Computed values

trigonal SrAu₂Ga₂Sn (No. 164); r2SCAN; quadrupole coupling size (Ga): 41.1 MHz; highest NQR line (Ga): 20.6 MHz
trigonal CaGaSnH (No. 156); r2SCAN; hole mass (in the ab plane): 0.12 m_e; hole mass (along c): 0.59 m_e
monoclinic HfZrNiSi₂ (No. 12); r2SCAN; unscreened plasma energy of free electrons: 2.89 eV; least unscreened plasma energy over polarisations: 2.60 eV; lowest plasmon: 18.58 eV; sunlight absorbed by an opaque piece: 49 %; daylight through a 10 nm film: 25 %; width of hyperbolic range: 0.00 eV
orthorhombic Ta₃RuPt₂ (No. 51); r2SCAN; electrons per atom (filled shells, Ta 5d): 4.0; band centre from the Fermi level (filled shells, Ta 5d): -2.68 eV; electrons per atom (filled shells, Ru 4d): 7.3; band centre from the Fermi level (filled shells, Ru 4d): -2.57 eV; electrons per atom (filled shells, Pt 5d): 8.8; band centre from the Fermi level (filled shells, Pt 5d): -4.41 eV
monoclinic Cs₂HfMo₃O₁₂ (No. 15); r2SCAN; mean electron effective mass: 2.30 electron masses
orthorhombic Gd₂Cu₂Tl (No. 65); r2SCAN; volume: 22.0 Å³ per atom
tetragonal Zr₅Co₂Bi (No. 140); r2SCAN; states at the Fermi level: 0.97 per eV per atom
orthorhombic RuRh₅Ga₆ (No. 71); r2SCAN; permittivity at 633 nm (ε1): 6.5; permittivity at 633 nm (ε2): 18
Cu3Al (Pnma); r2SCAN; absorption of a small sphere in water (400 to 700 nm): 24 μm²/μm³; absorption of a small sphere in water (700 to 1350 nm): 2.2 μm²/μm³
tetragonal SrMg₂Ir₂ (No. 139); r2SCAN; field gradient Vzz (Sr): 3.88 ×10²¹ V/m²; field gradient's asymmetry (Sr): 0.00; quadrupole coupling size (Sr): 28.6 MHz; highest NQR line (Sr): 4.77 MHz; field gradient Vzz (Mg): 0.75 ×10²¹ V/m²; field gradient's asymmetry (Mg): 0.00
monoclinic Sr₂In₃Ge₂ (No. 12); r2SCAN; nearest neighbours (Ge–Ge): 2.50 Å; nearest neighbours (In–Ge): 2.96 Å; nearest neighbours (Sr–Ge): 3.21 Å
monoclinic Ba₄PtN (No. 12); r2SCAN+rVV10; electrons per atom (filled shells, Ba 5p): 6.0; band centre from the Fermi level (filled shells, Ba 5p): -14.03 eV; electrons per atom (filled shells, Pt 5d): 9.5; band centre from the Fermi level (filled shells, Pt 5d): -3.26 eV; electrons per atom (filled shells, N 2p): 4.7; band centre from the Fermi level (filled shells, N 2p): -1.90 eV
monoclinic FrGaH₃ (No. 12); r2SCAN; formation energy: -0.27 eV per atom
orthorhombic Ba₅(BO₃)₃Cl (No. 20); r2SCAN shifted to the HSE06 gap; refractive index at 589 nm (along a): 1.77; refractive index at 589 nm (along b): 1.76; refractive index at 589 nm (along c): 1.75
triclinic Zn₂FeNpO₆ (No. 2); HSE06; sizes of the largest moments within atomic spheres (Fe): 4.08 μB; sizes of the largest moments within atomic spheres (Np): 1.79 μB
orthorhombic Ta₂NiB₂ (No. 71); r2SCAN; unscreened plasma energy of free electrons: 4.59 eV; least unscreened plasma energy over polarisations: 3.82 eV; lowest plasmon: 22.60 eV; sunlight absorbed by an opaque piece: 45 %; daylight through a 10 nm film: 28 %; width of hyperbolic range: 0.00 eV
monoclinic MnPd₆Sb₂ (No. 12); r2SCAN; field gradient Vzz (Mn): 3.74 ×10²¹ V/m²; field gradient's asymmetry (Mn): 0.53; quadrupole coupling size (Mn): 29.8 MHz; highest NQR line (Mn): 8.53 MHz; field gradient Vzz (Sb): -3.92 ×10²¹ V/m²; field gradient's asymmetry (Sb): 0.56
triclinic C₈H₁₁BO₄ (No. 2); r2SCAN+rVV10 shifted to the HSE06 gap; refractive index at 589 nm (at 36° from b): 1.50; refractive index at 589 nm (at 38° from c): 1.81; refractive index at 589 nm (at 35° from a): 1.93
trigonal Cs₃LaU₂O₉ (No. 164); r2SCAN; volume: 17.7 Å³ per atom
monoclinic La₂CePuN₄ (No. 10); r2SCAN; volume: 16.9 Å³ per atom
monoclinic Ta₂NbSe₆ (No. 12); r2SCAN+rVV10 (remark: metallic, and in good metals electrons carry most of the heat); bulk over shear modulus: 1.81; longitudinal sound speed: 3.09 km/s; transverse sound speed: 1.74 km/s; mean sound speed: 1.94 km/s; Debye temperature: 204 K; minimum lattice thermal conductivity: 0.46 W/(m K)
Sc2Rh4GaSn (R-3m); r2SCAN; field gradient Vzz (Sc): 0.19 ×10²¹ V/m²; field gradient's asymmetry (Sc): 0.00; quadrupole coupling size (Sc): 1.04 MHz; highest NQR line (Sc): 0.222 MHz; field gradient Vzz (Ga): -1.17 ×10²¹ V/m²; field gradient's asymmetry (Ga): 0.00
trigonal BaAu₂Zn₂In (No. 164); r2SCAN; formation energy: -0.47 eV per atom
tetragonal LaCo₂Ga₂B (No. 123); r2SCAN; mean interband ε2 from 800 to 2500 nm: 26